Simulation summary

| formula | symmetry | method | ρ_calc [g/cm^3] | E_hull (compound itself excluded from the hull) [meV per atom] | cohesion energy [eV/atom] | total DOS at the Fermi energy [per eV per atom] | measured |
|---|---|---|---|---|---|---|---|
| ThPb3 | Pm-3m | r2SCAN+rVV10 | 12.32 | -9 | 4.25 | 0.74 | density = 12.38 g/cm³ (L12, 298 K, X-ray powder diffraction) |